{"formula": "SnZrHfS₆", "sg": "P3m1", "case": "-1% biaxial strain in the (0001) plane", "xc": "PBE+D3(BJ)", "computed smallest direct gap [eV]": 1.468}